Computed values

Compound & Space group & Case & Functional & Work function [eV] & expt. \\
\hline
PbTe3 & P4/mmm & (114) surface & r2SCAN+rVV10 & 4.70 & - \\
Pt2NiTi(110) surface & P4/mmm, no. 123 & treated as non-magnetic & r²SCAN & 4.40 & - \\
Sc6O5(20-1) surface & C2/m, no. 12 & - & r²SCAN & 3.05 & - \\
Cd3Li(221) surface & Pm-3m, no. 221 & - & r²SCAN & 3.86 & - \\
HfScB4(31-1) surface & C2/m, no. 12 & - & GGA-PBEsol & 4.04 & - \\
Zr3N2(10-10) surface & R-3c, no. 167 & - & r²SCAN & 3.29 & - \\
RhLu6N4(110) surface & I4/mmm, no. 139 & - & r²SCAN & 2.82 & - \\
VMn2Co3Ge3 & Pnma & (100) surface & r²SCAN & 3.86 & - \\
Al9Ni3Dy(0001) surface & R32, no. 155 & treated as non-magnetic & r²SCAN & 4.02 & - \\
GaNi2O4(310) surface & Fd-3m, no. 227 & - & r²SCAN & 5.61 & - \\
SnCo8(301) surface & I4/mmm, no. 139 & - & r²SCAN & 4.77 & - \\
hexagonal copper(II) sulfide(10-10) surface & - & - & r²SCAN & 5.19 & - \\
NiFe3(103) surface & P4/mmm, no. 123 & - & r²SCAN & 4.42 & - \\
Al2BaGe2(001) surface & I4/mmm, no. 139 & - & GGA-PBEsol & 1.89 & - \\
OsRe2W3Ti2(11-26) surface & R-3m, no. 166 & - & r²SCAN & 4.06 & - \\
SnAlCo4Mn2(11-23) surface & R-3m, no. 166 & - & r²SCAN & 4.36 & - \\
In3Br4 & Pm-3m & (310) surface & r2SCAN+rVV10 & 5.09 & - \\
copper disulfide(201) surface & Pnnm, no. 58 & - & r2SCAN+rVV10 & 5.34 & - \\
CaY3O2N2 & R-3m & (01-15) surface & r²SCAN & 2.45 & - \\
TaScN2(10-12) surface & P6_3/mmc, no. 194 & - & r²SCAN & 3.96 & - \\
CsNb3Se3 & P21/m & (001) surface & r²SCAN & 3.07 & - \\
Tc5Si3(100) surface & I4/mcm, no. 140 & - & r²SCAN & 4.50 & - \\
TaW2Si6 & I4/mmm & (110) surface & r²SCAN & 4.20 & - \\
PtNi2Fe(111) surface & P4_2/mmc, no. 131 & - & r²SCAN & 4.64 & - \\
FeLiSi2(331) surface & Fm-3m, no. 225 & treated as non-magnetic & r²SCAN & 3.39 & - \\
W3Nb(210) surface & Pm-3n, no. 223 & - & r²SCAN & 4.23 & - \\
InCo2Sc(110) surface & Fm-3m, no. 225 & - & r²SCAN & 4.27 & - \\
PrB2C2(101) surface & P4/mbm, no. 127 & - & r²SCAN & 2.38 & - \\
CaCo2Zn2 & I4/mmm & (102) surface & r²SCAN & 3.17 & - \\
PdCu3Be4 & I4/mmm & (114) surface & r²SCAN & 5.06 & - \\
hcp Ag & P63/mmc & (0001) surface & r²SCAN & 4.36 & Ag (Fm-3m): work function = 4.52 eV \\
Mn2MgLiGeAs(001) surface & P4/nmm, no. 129 & - & r²SCAN & 2.43 & - \\